Cs3BiSbBr9 in P3m1 by PET-OMAD-S (machine-learned potential) -> formation enthalpy -1.3 eV atom⁻¹
VOF3 in Pnc2 by SCAN (remark: doubtful: it includes the strain energy of another functional's geometry) -> formation enthalpy -2.8 eV atom⁻¹
Al8P3As5 in Cm, Cm order with 50% unlike pairs by r2SCAN (remark: doubtful: it includes the strain energy of another functional's geometry) -> formation enthalpy -0.7 eV atom⁻¹
B2Te5 in I4/m by rev-vdW-DF2 -> formation enthalpy 0.2 eV atom⁻¹
Sn2Si4CGe5 in Cm by PET-MAD-S 1.6 (machine-learned potential) -> formation enthalpy 0.2 eV atom⁻¹
C6 Nb1 Ta2 W3 in Cm, #8 by PBEsol -> formation enthalpy -0.2 eV atom⁻¹
Ag2GeO3 in Cmc21 by PBEsol -> formation enthalpy -0.9 eV atom⁻¹
I2 Te1 in P42/mnm, #136 by r²SCAN+D3(BJ) -> formation enthalpy -0.2 eV atom⁻¹
Cs1 F3 Pb1 in I4/mcm, #140 by LDA (remark: doubtful: it includes the strain energy of another functional's geometry) -> formation enthalpy -2.7 eV atom⁻¹
MgCdSSe in Pmm2 by PBE -> formation enthalpy -1.0 eV atom⁻¹
HfMoCP in P3m1 by PBE (remark: doubtful: it includes the strain energy of another functional's geometry) -> formation enthalpy -0.5 eV atom⁻¹
C2 N2 Nb3 Ti1 in P-6m2, #187 by PBE -> formation enthalpy -0.9 eV atom⁻¹
In2AlP3 in P-3m1, P3m1 order with 17% unlike pairs by LAK (remark: doubtful: it includes the strain energy of another functional's geometry) -> formation enthalpy -0.1 eV atom⁻¹
HfRu2N3 in P-3m1 by PET-MAD-S 1.6 (machine-learned potential) -> formation enthalpy -0.4 eV atom⁻¹
Br6 K2 Pb1 in P4/mnc, #128 by r2SCAN -> formation enthalpy -1.3 eV atom⁻¹
Ca3SiS in Pm-3m by AM05 -> formation enthalpy -0.9 eV atom⁻¹